Calculations on Hf2 N6 Ti3 V1 [P-3m1, #164] with r2SCAN yield a formation energy of -1.76 eV per atom. With r2SCAN, we obtain for Ca1 Mo2 O8 Pb1 [I-4, #82] a formation energy of -2.36 eV per atom.